[HSE06] Mg2Au9Ag (P4/mmm), Cd substituting for Mg, 1 in 4: substitution energy = 0.98 eV
[r2SCAN] ordered Mg₀.₅Hg₀.₂₅Zn₀.₂₅S (P3m1), neutral Fᵢ defect, 32-atom cell, from the pure elements: formation energy = -2.13 eV
[r2SCAN+rVV10] MnAlTe4 (P2/m), sheet, 1 layer: mean distance to the nearest neighbour = 2.705 Å, height between the outermost atoms = 3.324 Å, lattice constant a = 3.741 Å, lattice constant b = 6.618 Å
[PBEsol] TiNiGe2 (P4/nmm), (100) surface, 3.7 Å film: density of states within about 0.2 eV of the Fermi level = 0.972 states/eV per atom
[HSE03] ZrIrCu(100) (Cmcm), 6.3 Å film: calculated band gap = 0.00 eV
[LDA] Mg₉Si₅ (P6₃/m), Ni(Mg) defect (11-fold site), 1 in 18 (remark: doubtful: it includes the strain energy of another functional's geometry): substitution energy = 0.94 eV
[rMGGAC] HgHI (P1), sheet, 2 layers: electron affinity = 3.81 eV
[r2SCAN] GaB₃N₃P(112̄0) (P3m1), 7.2 Å film: surface energy = -0.04 J/m2
[r2SCAN] Ba₆Sr₅Ca (C2/m): volume = 59.6 Å³/atom
[HSE06] Au₄GaSnSb₂ (I4/mmm), neutral V(Sb) defect, 32-atom cell, from the pure elements (remark: doubtful: it includes the strain energy of another functional's geometry): formation energy = 0.74 eV
[HSE06] NaLi2CrO4 (I-42m), Sr substituting for Na, 1 in 4 (remark: doubtful: it includes the strain energy of another functional's geometry): substitution energy = -1.92 eV
[PBEsol] D019 MoCo₃, Al(Mo) defect, 25% Al: density of states within about 0.4 eV of the Fermi level = 1.110 states/eV per atom, net spin moment of the cell = 0.000 μB, largest spin moment on one atom = 0.000 μB
[vdW-DF-cx] Co3Si (P63/mmc): density of states within about 0.4 eV of the Fermi level = 1.368 states/eV per atom
[r2SCAN] CaY₅Se₆(010) (C2/m), 18.1 Å film: work function = 2.75 eV
[HSE06] Ca₂AlBiO₆ (P2₁/c), Mo(Bi) defect, 1 in 4: calculated widest gap near the Fermi level = 2.046 eV, calculated gap between filled and empty levels = 0.985 eV, net spin moment of the cell = 1 μB, largest spin moment on one atom = 0.178 μB
[r2SCAN] Ir₃Rh₅Co₈ (P3m1): density of states within about 0.4 eV of the Fermi level = 0.961 states/eV per atom, spin polarisation near the Fermi level = -30.03 %, largest spin moment on one atom = 2.067 μB